Calculated properties

| crystal | space group | method | remark | formation energy [eV per atom] |
|---|---|---|---|---|
| monoclinic Cl8Hg3S2Sb2 | C2/m | PBEsol+D3(BJ) | doubtful: it includes the strain energy of another functional's geometry | -0.78 |